Simulation summary

Q: What does HSE06-D3(BJ)//r2SCAN+rVV10 give for a neutral O atom on P's site in clean GaP(110) (1.25 nm² cell) (remark: r2SCAN+rVV10 missed its lab check; includes a rearrangement of the surface)?
A: The segregation energy from the sixth atomic layer to the third atomic layer (negative if favourable) is 0.00 eV and the segregation energy from the sixth atomic layer to the fourth atomic layer (negative if favourable) is -0.10 eV.